## silicon, S_Si–Zn_Si pair, charge +1, spin 1/2, about Cs symmetry, nucleus: Si with 3 Si at 2.33 to 2.35 Å and 1 Zn at 2.34 Å, 3.97 Å from the atom with the most spin
PBEsol on HSE06 geometries results
remark: probably depends on the cell's size; rough, as it's sensitive to the k-mesh; the isotropic part lacks core polarization
isotropic hyperfine constant a(²⁹Si): 5.23 MHz
anisotropic ²⁹Si hyperfine constant b (A∥ = a + 2b): -1.34 MHz